Computed values

## amorphous 3:2:1 indium-gallium-zinc oxide, O atom (bonded to 2 In, 1 Ga and 1 Zn at 1.98 to 2.16 Å), pristine, quenched model 6
HSE06 on r2SCAN geometries results
remark: such values missed their lab check; a learned potential made the glass; the sign means little, as η is near 1
C_Q (e²qQ/h) of ¹⁷O: -1.83 MHz

## amorphous In-Ga mixed oxide with a molar In-to-Ga ratio of 1:5, O atom (bonded to 1 In and 2 Ga; 2.97 Å from the defect) at an O vacancy (charge +2; the missing O was bonded to 1 In and 2 Ga; nearest metals Ga at 2.1 Å, Ga at 2.4 Å, In at 2.5 Å, Ga at 3.6 Å and Ga at 3.6 Å)
LAK on r2SCAN geometries results
remark: such values missed their lab check; a learned potential made the glass; includes a lasting rearrangement of the glass; the sign means little, as η is near 1
C_Q (e²qQ/h) of ¹⁷O: 5.39 MHz